DFT results

tetragonal LaBiO₂S (I4mm, #107) by DFT-PBEsol (remark: doubtful: two programs disagree under PBEsol) → average electronic part of the relative permittivity 7.976, mean long-wavelength refractive index 2.824, birefringence (n_e − n_o) -0.135
tetragonal SnZrSe₄ (I4̄, #82) by DFT-PBEsol (remark: doubtful) → average electronic part of the relative permittivity 8.497, mean long-wavelength refractive index 2.915
tetragonal Bi₂VSbO₈ (I4̄, #82) by r²SCAN+D3(BJ)-ATM → average electronic part of the relative permittivity 5.899, mean long-wavelength refractive index 2.429, birefringence (n_e − n_o) -0.100
orthorhombic Na₃BaCa₂P₂Sb (Amm2, #38) by DFT-PBEsol (remark: doubtful) → average electronic part of the relative permittivity 9.155, mean long-wavelength refractive index 3.026
rhombohedral Mg₂CdSn₂Te₅ (R3m, #160) by DFT-PBEsol (remark: doubtful) → average electronic part of the relative permittivity 9.421, mean long-wavelength refractive index 3.069
monoclinic Li₆Au₂IBr₃ (C2, #5) by r²SCAN+D4 → average electronic part of the relative permittivity 4.805, mean long-wavelength refractive index 2.192
TiSnO4 (I41md) by DFT (r2SCAN) → average electronic part of the relative permittivity 5.366, mean long-wavelength refractive index 2.316, birefringence (n_e − n_o) 0.152
Zn2SbBr (P-4m2) by DFT-PBEsol (remark: doubtful) → average electronic part of the relative permittivity 8.905, mean long-wavelength refractive index 2.984
monoclinic Ba₆SSe₃Te₂ (C2/m, #12) by DFT (r2SCAN) → average electronic part of the relative permittivity 4.919, mean long-wavelength refractive index 2.218
CsKSb2O4 (C2) by DFT-PBEsol (remark: doubtful: it relaxed to a cell whose proportions differ from the given one's by over 8%) → average electronic part of the relative permittivity 3.604, mean long-wavelength refractive index 1.899
monoclinic LuOF by DFT-PBEsol → average electronic part of the relative permittivity 3.367, mean long-wavelength refractive index 1.835
rhombohedral MgCd₃SeS₃ (R3m, #160) by DFT (r2SCAN) → average electronic part of the relative permittivity 5.152, mean long-wavelength refractive index 2.270